According to r2SCAN meta-GGA, a Zn atom (neighbours O at 2.00, 2.00, 2.02, 2.13 and 2.23 Å; nearest metal Ga at 2.99 Å; 4.88 Å from the defect) at an O vacancy holding one H (charge 0; as H on metal; the missing O was bonded to 1 Ga and 2 Zn; nearest metals Zn at 1.7 Å, Ga at 1.9 Å, Zn at 2.3 Å, Zn at 3.2 Å and Zn at 3.4 Å) in amorphous Ga-Zn oxide (Ga:Zn = 1:2) (remark: not checked against measurements; a learned potential made the glass; it may ionize in a larger cell; the isotropic part lacks core polarization; this form is never the stable one in HSE06) has an isotropic part of the ⁶⁷Zn hyperfine interaction of 18.3 MHz, a smallest-magnitude principal value of the ⁶⁷Zn hyperfine tensor of 17.4 MHz, a ⁶⁷Zn hyperfine principal value (intermediate in magnitude) of 17.7 MHz and a principal ⁶⁷Zn hyperfine coupling constant of largest magnitude of 19.8 MHz.